{"compound": "orthorhombic FeAlO2Cl2", "space_group": "Pmm2, orthorhombic", "system": "isolated sheet, 2 layers", "method": "rev-vdW-DF2", "remark": "not the ground state; doubtful", "mean density of states in a window of roughly ±0.2 eV centred on E_F [states/eV per atom]": 0.569}
{"compound": "Rb2SbCl6", "system": "(111) film, about 12 Å thick", "method": "WC", "mean density of states in a window of roughly ±0.2 eV centred on E_F [states/eV per atom]": 0.374}